Simulation summary

We ran DFT-r2SCAN on Sn$_{3}$Ir$_{4}$MgLa$_{2}$ in No. 115 and found that its Drude plasma frequency is 3.44 eV, its RMS Fermi velocity is 4.15 ×10⁵ m/s, its figure of merit ρ$_{0λ}$ is 18.6 ×10⁻¹⁶ Ω m², its lowest plasma frequency ω$_{p}$ is 3.01 eV, its max. plasma freq. is 3.63 eV and its resistivity × MFP along the best axis is 16.9 ×10⁻¹⁶ Ω m².